formula & system & functional & remark & ΔE_r averaged over coverage from 0 to this value [eV] \\
\hline
initially unpassivated GaAs(110) with oxygen adsorbed to an areal density of 17.7 atoms/nm² & reaction O(g) → O(surface), cell area 1.35 nm² & RPBE//r²SCAN+rVV10 & r2SCAN+rVV10 missed its lab check on metals; a rebuilt layer, which a real surface needn't reach & -4.87 \\